DFT results

Task: estimate the HSE06 on r2SCAN geometries result for a Zn atom (bonded to 4 O; 2.59 Å from the defect) at interstitial H (charge +1; as a hydroxyl; nearest metals In at 2.5 Å, Zn at 2.6 Å, Zn at 2.8 Å, Ga at 2.9 Å and Zn at 3.2 Å) in a-InGaZnO$_{4}$ (low density, 5.53 g/cc) (remark: such values missed their lab check; a learned potential made the glass).
Answer: ⁶⁷Zn NMR quadrupolar coupling parameter C_Q 26.1 MHz